First-principles data

| Compound | Symmetry | System | Method | Result |
|---|---|---|---|---|
| tetragonal InAlSb2 | P-4m2 | at 2 gigapascals | DFT (PBEsol) | lowest optical phonon at the zone centre (negative if imaginary) 39.89 cm⁻¹ |
| rhombohedral InGaPAs | R3m | +1% equibiaxial strain in (0001) | GFN1-xTB (tight binding) | lowest optical phonon at the zone centre (negative if imaginary) 36.07 cm⁻¹ |
| tetragonal Sr2ZrTaO6 | P4/mmm | - | PET-OMat-S (machine-learned potential) | lowest optical phonon at the zone centre (negative if imaginary) 45.48 cm⁻¹ |
| CdIn2S4 | Fd-3m | - | DFT (PBE) | lowest optical phonon at the zone centre (negative if imaginary) 51.25 cm⁻¹; birefringence (extraordinary less ordinary index) 0.000 |